DFT results

r²SCAN+rVV10 run on triclinic C₄H₁₁AuBIN₂ (P1̄) finished: density of states effective mass for electrons = 2.4 m0, Nc at 300 K = 9.1e+19 cm^-3, energy distance from the lowest conduction band to the next = 0.31 eV, effective mass of holes = 0.53 m0, valence-band density-of-states effective mass = 2.0 m0, VB effective density of states at 300 K = 7e+19 cm^-3
r2SCAN meta-GGA run on Ba2Sr2Y2Cu6O13 (Fmm2) finished: density of states effective mass for electrons = 3.2 m0, Nc at 300 K = 1.5e+20 cm^-3, ΔE to next CB (same spin) = 0.13 eV, effective mass of holes = 0.70 m0, valence-band density-of-states effective mass = 2.2 m0, VB effective density of states at 300 K = 8.5e+19 cm^-3
r²SCAN+rVV10 run on monoclinic C₁₂H₁₀Cl₃P (C2/c) finished: density of states effective mass for electrons = 8.5 m0, Nc at 300 K = 6.2e+20 cm^-3, energy distance from the lowest conduction band to the next = 0.00 eV, effective mass of holes = 7.6 m0, valence-band density-of-states effective mass = 6.1 m0, VB effective density of states at 300 K = 3.8e+20 cm^-3
r²SCAN+rVV10 run on orthorhombic SrInAlS₄ (Cmcm) finished: density of states effective mass for electrons = 0.33 m0, Nc at 300 K = 4.7e+18 cm^-3, energy distance from the lowest conduction band to the next = 0.66 eV, effective mass of holes = 1.5 m0, valence-band density-of-states effective mass = 2.9 m0, VB effective density of states at 300 K = 1.3e+20 cm^-3